1. ferroelectric lithium niobate in No. 161, point defect Pt$_{\mathrm{i}}$, Δμ$_{i}$ = 0 for all elements, relative to the elemental phases: HSE06 (remark: a lower state may be missing; the guest may have taken a host atom's site; a hybrid suits this metal reservoir poorly; not checked against measurements) E$_{form}$ (E$_{F}$ at midgap) 1.48 eV, ground-state defect charge for E$_{F}$ − E$_{V}$ = E$_{g}$/2 4 e, ΔE$_{f}$(q = +5) with the Fermi energy at the VBM -9.51 eV, ΔE$_{f}$(q = +4) with the Fermi energy at the VBM -8.78 eV, ΔE$_{f}$(q = +2) with the Fermi energy at the VBM -2.29 eV, ΔE$_{f}$(q = 0) with the Fermi energy at the VBM 4.68 eV
2. CdI2-type hafnium disulfide, point defect Te$_{\mathrm{S}}$, Δμ$_{i}$ = 0 for all elements, relative to the elemental phases: HSE06 (remark: not checked against measurements) E$_{form}$ (E$_{F}$ at midgap) 1.43 eV, ground-state defect charge for E$_{F}$ − E$_{V}$ = E$_{g}$/2 0.00 e, ΔE$_{f}$(q = +4) with the Fermi energy at the VBM -0.06 eV, ΔE$_{f}$(q = 0) with the Fermi energy at the VBM 1.43 eV
3. Zn$_{4}$SeS$_{3}$ in No. 215, point defect Te$_{\mathrm{Se}}$, atomically ordered alloy, each species in equilibrium with its pure elemental phase: HSE06 (remark: not checked against measurements) E$_{form}$ (E$_{F}$ at midgap) 0.99 eV, ground-state defect charge for E$_{F}$ − E$_{V}$ = E$_{g}$/2 0.00 e, ΔE$_{f}$(q = 0) with the Fermi energy at the VBM 0.99 eV
4. Al$_{8}$SbAs$_{7}$ in No. 216, point defect Ru$_{\mathrm{i}}$, atomically ordered alloy, each species in equilibrium with its pure elemental phase: HSE06 (remark: a lower state may be missing; a hybrid suits this metal reservoir poorly; not checked against measurements) E$_{form}$ (E$_{F}$ at midgap) 1.64 eV, ground-state defect charge for E$_{F}$ − E$_{V}$ = E$_{g}$/2 0.00 e, ΔE$_{f}$(q = +2) with the Fermi energy at the VBM 0.52 eV, ΔE$_{f}$(q = +1) with the Fermi energy at the VBM 0.83 eV, ΔE$_{f}$(q = 0) with the Fermi energy at the VBM 1.64 eV